β-trisilicon tetranitride, Al replacing Si, neutral charge state, 1 unpaired electron, defect concentration 1 × 10²⁰ cm⁻³ by r²SCAN + T-matrix and Boltzmann transport (remark: this method missed its lab check; leaves out scattering by the defect's spin or reorientation; this method makes the pure crystal's conductivity far too high; sensitive to a small gap between the defect's levels) => mean phonon-defect scattering rate from the mass change alone (2 THz) 0.00020 ns⁻¹, mean phonon-defect scattering rate from the mass change alone (3 THz) 0.0014 ns⁻¹, mean phonon-defect scattering rate from the mass change alone (4 THz) 0.0034 ns⁻¹, mean phonon-defect scattering rate from the mass change alone (6 THz) 0.023 ns⁻¹, mean phonon-defect scattering rate from the mass change alone (8 THz) 0.086 ns⁻¹, mean phonon-defect scattering rate from the mass change alone (12 THz) 0.12 ns⁻¹
aluminium nitride (AlN), C replacing N, charge state +5, off-site C (interstitial–vacancy-like), free-carrier scattering neglected, defect concentration 1×10²⁰ cm⁻³ by r²SCAN + T-matrix and Boltzmann transport (remark: this method missed its lab check on dopants that give free carriers) => mean phonon-defect scattering rate from the mass change alone (2 THz) 0.00060 ns⁻¹, mean phonon-defect scattering rate from the mass change alone (3 THz) 0.0030 ns⁻¹, mean phonon-defect scattering rate from the mass change alone (4 THz) 0.0094 ns⁻¹, mean phonon-defect scattering rate from the mass change alone (6 THz) 0.051 ns⁻¹, mean phonon-defect scattering rate from the mass change alone (8 THz) 0.25 ns⁻¹, mean phonon-defect scattering rate from the mass change alone (12 THz) 0.16 ns⁻¹
corundum (aluminum(III) oxide), vanadium replacing Al, charge state +2, free-carrier scattering neglected, defect concentration 1 × 10²⁰ cm⁻³ by PBEsol (partly with r²SCAN force constants) + T-matrix and Boltzmann transport (remark: the same calculation in r2SCAN missed its lab check on dopants that give free carriers) => mean phonon-defect scattering rate from the mass change alone (2 THz) 0.069 ns⁻¹, mean phonon-defect scattering rate from the mass change alone (3 THz) 0.43 ns⁻¹, mean phonon-defect scattering rate from the mass change alone (4 THz) 1.8 ns⁻¹, mean phonon-defect scattering rate from the mass change alone (6 THz) 29 ns⁻¹, mean phonon-defect scattering rate from the mass change alone (8 THz) 57 ns⁻¹, mean phonon-defect scattering rate from the mass change alone (12 THz) 27 ns⁻¹
elemental silicon (Si), Mn at a substitutional site, q = +1, S = 2/2, without phonon–carrier scattering, n_def = 1×10²⁰ cm⁻³ by HSE06 (partly with r²SCAN force constants) + T-matrix and Boltzmann transport (remark: the same calculation in r2SCAN missed its lab check on dopants that give free carriers; leaves out scattering by the defect's spin or reorientation; from a small supercell, whose images affect the defect strongly) => mean phonon-defect scattering rate from the mass change alone (1 THz) 0.025 ns⁻¹, mean phonon-defect scattering rate from the mass change alone (1.5 THz) 0.14 ns⁻¹, mean phonon-defect scattering rate from the mass change alone (2 THz) 0.56 ns⁻¹, mean phonon-defect scattering rate from the mass change alone (3 THz) 7.3 ns⁻¹, mean phonon-defect scattering rate from the mass change alone (4 THz) 39 ns⁻¹, mean phonon-defect scattering rate from the mass change alone (6 THz) 23 ns⁻¹
ZnInGaO4 (R3m), Sb on Zn's site, ordered model, charge +1, no free-carrier scattering, 1e20 defects/cm³ by r²SCAN + T-matrix and Boltzmann transport (remark: this method missed its lab check on dopants that give free carriers; the real, disordered material conducts heat much less well) => mean phonon-defect scattering rate from the mass change alone (1.5 THz) 0.60 ns⁻¹
zinc-blende InAs (F-43m), Cr on In's site, charge +1, 2 unpaired electrons, no free-carrier scattering, 1e20 defects/cm³ by PBEsol (partly with r²SCAN force constants) + T-matrix and Boltzmann transport (remark: the same calculation in r2SCAN missed its lab check on dopants that give free carriers; leaves out scattering by the defect's spin or reorientation; the host's gap nearly or wholly closes in this functional; sensitive to a small gap between the defect's levels) => mean phonon-defect scattering rate from the mass change alone (0.5 THz) 0.022 ns⁻¹, mean phonon-defect scattering rate from the mass change alone (1 THz) 0.58 ns⁻¹, mean phonon-defect scattering rate from the mass change alone (1.5 THz) 10 ns⁻¹, mean phonon-defect scattering rate from the mass change alone (2 THz) 23 ns⁻¹
c-diindium trioxide, Co replacing In, In site of S6 symmetry, charge state +1, 1 unpaired electrons, carrier scattering excluded, 1×10^20 cm^-3 defects by PBEsol (partly with r²SCAN force constants) + T-matrix and Boltzmann transport (remark: the same calculation in r2SCAN missed its lab check on dopants that give free carriers; leaves out scattering by the defect's spin or reorientation; the change in the bonds probably reaches beyond the atoms calculated; sensitive to a small gap between the defect's levels) => mean phonon-defect scattering rate from the mass change alone (0.5 THz) 0.0040 ns⁻¹, mean phonon-defect scattering rate from the mass change alone (1 THz) 0.062 ns⁻¹, mean phonon-defect scattering rate from the mass change alone (1.5 THz) 0.31 ns⁻¹, mean phonon-defect scattering rate from the mass change alone (2 THz) 1.1 ns⁻¹, mean phonon-defect scattering rate from the mass change alone (3 THz) 10 ns⁻¹, mean phonon-defect scattering rate from the mass change alone (4 THz) 23 ns⁻¹
gallium mononitride (GaN), Pt replacing Ga, q = -1, S = 2/2, without phonon–carrier scattering, n_def = 1×10²⁰ cm⁻³ by HSE06 (partly with r²SCAN force constants) + T-matrix and Boltzmann transport (remark: the same calculation in r2SCAN missed its lab check on dopants that give free carriers; leaves out scattering by the defect's spin or reorientation) => mean phonon-defect scattering rate from the mass change alone (1 THz) 0.16 ns⁻¹, mean phonon-defect scattering rate from the mass change alone (1.5 THz) 1.0 ns⁻¹, mean phonon-defect scattering rate from the mass change alone (2 THz) 4.7 ns⁻¹, mean phonon-defect scattering rate from the mass change alone (3 THz) 94 ns⁻¹, mean phonon-defect scattering rate from the mass change alone (4 THz) 84 ns⁻¹, mean phonon-defect scattering rate from the mass change alone (6 THz) 34 ns⁻¹
monoclinic hafnium(IV) oxide, B replacing Hf, charge state +3, off-site B (interstitial–vacancy-like), free-carrier scattering neglected, defect concentration 1×10²⁰ cm⁻³ by r²SCAN + T-matrix and Boltzmann transport (remark: this method missed its lab check on dopants that give free carriers; the host's anharmonic force constants fit less well than usual) => mean phonon-defect scattering rate from the mass change alone (1.5 THz) 0.87 ns⁻¹, mean phonon-defect scattering rate from the mass change alone (2 THz) 2.6 ns⁻¹, mean phonon-defect scattering rate from the mass change alone (3 THz) 14 ns⁻¹, mean phonon-defect scattering rate from the mass change alone (4 THz) 39 ns⁻¹, mean phonon-defect scattering rate from the mass change alone (6 THz) 53 ns⁻¹, mean phonon-defect scattering rate from the mass change alone (8 THz) 16 ns⁻¹
4H-carborundum, Cl replacing C, 4H phase, C h-site, charge state 0, spin moment 1 μ_B per defect, defect density 1e20 cm^-3 by HSE06 (partly with r²SCAN force constants) + T-matrix and Boltzmann transport (remark: the same calculation in r2SCAN missed its lab check; leaves out scattering by the defect's spin or reorientation; from a small supercell, whose images affect the defect strongly) => mean phonon-defect scattering rate from the mass change alone (2 THz) 0.052 ns⁻¹, mean phonon-defect scattering rate from the mass change alone (3 THz) 0.28 ns⁻¹, mean phonon-defect scattering rate from the mass change alone (4 THz) 1.0 ns⁻¹, mean phonon-defect scattering rate from the mass change alone (6 THz) 8.0 ns⁻¹, mean phonon-defect scattering rate from the mass change alone (8 THz) 47 ns⁻¹, mean phonon-defect scattering rate from the mass change alone (12 THz) 22 ns⁻¹
cubic diamond (carbon), Bi at a substitutional site, neutral charge state, 1 unpaired electron, defect concentration 1 × 10²⁰ cm⁻³ by r²SCAN + T-matrix and Boltzmann transport (remark: this method missed its lab check; leaves out scattering by the defect's spin or reorientation) => mean phonon-defect scattering rate from the mass change alone (4 THz) 44 ns⁻¹, mean phonon-defect scattering rate from the mass change alone (6 THz) 1500 ns⁻¹, mean phonon-defect scattering rate from the mass change alone (8 THz) 180 ns⁻¹, mean phonon-defect scattering rate from the mass change alone (12 THz) 70 ns⁻¹, mean phonon-defect scattering rate from the mass change alone (16 THz) 53 ns⁻¹, mean phonon-defect scattering rate from the mass change alone (24 THz) 76 ns⁻¹
gallium(III) antimonide (GaSb), Ta replacing Ga, 1×10^20 uncharged defects per cm³, each with 2 unpaired electrons by r²SCAN + T-matrix and Boltzmann transport (remark: this method missed its lab check; leaves out scattering by the defect's spin or reorientation) => mean phonon-defect scattering rate from the mass change alone (0.5 THz) 0.054 ns⁻¹, mean phonon-defect scattering rate from the mass change alone (1 THz) 2.1 ns⁻¹, mean phonon-defect scattering rate from the mass change alone (1.5 THz) 39 ns⁻¹, mean phonon-defect scattering rate from the mass change alone (2 THz) 18 ns⁻¹, mean phonon-defect scattering rate from the mass change alone (3 THz) 3.6 ns⁻¹